Calculated properties

- alpha-quartz silicon dioxide (P3221), Sc at the Si position, charge +1, spin 1, about C1 symmetry: DD-PBE0 on HSE06 geometries (remark: a lower, rearranged state exists) net spin on all the O atoms 2.02 electrons, net spin on all the Sc atoms -0.01 electrons, net spin on all the Si atoms -0.01 electrons